formula & space group & system & functional & result & experiment \\
\hline
CaCrCl$_{4}$ (calcium chromium chloride) & I4/mcm & - & r2SCAN+U+rVV10 & mass per unit volume 2.77 g/cm3; energy above the lowest-energy combination of other phases 32 meV per atom & - \\
wurtzite indium monoantimonide & - & - & r2SCAN+rVV10 & mass per unit volume 5.67 g/cm3; energy above the lowest-energy combination of other phases 9 meV per atom; atomisation energy per atom 2.91 eV/atom & InSb (sphalerite, F-43m): density = 5.82 g/cm³; InSb (zincblende, F-43m): cohesive energy = 2.8 eV per atom \\
GeS$_{4}$ & I$\bar{4}$ & spin-unpolarized & PBE & mass per unit volume 2.13 g/cm3; atomisation energy per atom 3.27 eV/atom & - \\
CaLuIr$_{3}$Al intermetallic & P$\bar{6}$m2 & - & r2SCAN & mass per unit volume 13.02 g/cm3; energy above the lowest-energy combination of other phases 14 meV per atom; atomisation energy per atom 6.03 eV/atom; electronic density of states at the Fermi level N(E$_{F}$) 0.82 per eV per atom & - \\
Ru2ZrSn & Fm-3m & - & PBE & mass per unit volume 10.10 g/cm3; energy above the lowest-energy combination of other phases -178 meV per atom; atomisation energy per atom 6.29 eV/atom; electronic density of states at the Fermi level N(E$_{F}$) 0.05 per eV per atom & - \\
KSrTiOsO6 & P4/nmm & - & r2SCAN+U & mass per unit volume 6.39 g/cm3; energy above the lowest-energy combination of other phases 1 meV per atom; electronic density of states at the Fermi level N(E$_{F}$) 0.07 per eV per atom & - \\
ZrMnFe intermetallic & P$\bar{3}$m1 & - & r2SCAN & mass per unit volume 7.21 g/cm3; energy above the lowest-energy combination of other phases 23 meV per atom; atomisation energy per atom 4.69 eV/atom; electronic density of states at the Fermi level N(E$_{F}$) 0.48 per eV per atom & - \\
LiMnAlO$_{4}$ (lithium manganese aluminum oxide) & Imma & - & r2SCAN+U & mass per unit volume 3.91 g/cm3; energy above the lowest-energy combination of other phases -31 meV per atom & - \\
Pb$_{2}$TiTcO$_{6}$ (lead titanium technetium oxide) & Imma & - & r2SCAN & mass per unit volume 7.96 g/cm3; energy above the lowest-energy combination of other phases 74 meV per atom; atomisation energy per atom 5.31 eV/atom; electronic density of states at the Fermi level N(E$_{F}$) 0.24 per eV per atom & - \\
AgBiCr$_{2}$O$_{6}$ (silver bismuth chromium oxide) & R3 & - & r2SCAN & mass per unit volume 7.79 g/cm3; energy above the lowest-energy combination of other phases 179 meV per atom; atomisation energy per atom 4.45 eV/atom; electronic density of states at the Fermi level N(E$_{F}$) 0.69 per eV per atom & - \\
LiCaYF$_{6}$ (lithium calcium yttrium fluoride) & P3 & - & r2SCAN & mass per unit volume 4.05 g/cm3; energy above the lowest-energy combination of other phases 25 meV per atom; atomisation energy per atom 5.55 eV/atom & - \\
Tl2PdBrF3 & Amm2 & - & r2SCAN & mass per unit volume 7.01 g/cm3; atomisation energy per atom 3.23 eV/atom & - \\
RbCuCl$_{3}$ (rubidium copper trichloride) & Pbcn & - & PBE & mass per unit volume 2.98 g/cm3; energy above the lowest-energy combination of other phases 19 meV per atom; atomisation energy per atom 2.86 eV/atom & - \\
SmZnTl intermetallic & P6$_{3}$/mmc & - & r2SCAN & mass per unit volume 9.73 g/cm3; energy above the lowest-energy combination of other phases 47 meV per atom; electronic density of states at the Fermi level N(E$_{F}$) 0.39 per eV per atom & - \\
Ca$_{2}$MnAs$_{2}$ (calcium manganese arsenide) & Ibam & - & r2SCAN & mass per unit volume 3.94 g/cm3; energy above the lowest-energy combination of other phases -26 meV per atom; atomisation energy per atom 3.80 eV/atom & - \\
NaSmSe$_{2}$ (sodium samarium selenide) & Fd$\bar{3}$m & - & PBE & mass per unit volume 5.09 g/cm3 & - \\